{"formula": "cubic Y2O3", "sg": "Ia-3", "case": "Al on Y's site next to Al on Y's site, charge 0, on the Y site with 6 O at 2.25 to 2.33 Å and the Y site with 6 O at 2.28 Å", "xc": "r2SCAN meta-GGA", "Bader charge of Y (mean over 2 atoms 4.6 Å from the defect's centre) [e]": 2.19, "Bader charge of Y (one atom 5.1 Å from the defect's centre) [e]": 2.20, "Bader charge of O (one atom 5.2 Å from the defect's centre) [e]": -1.46, "Bader charge of Y (one atom 5.3 Å from the defect's centre) [e]": 2.20}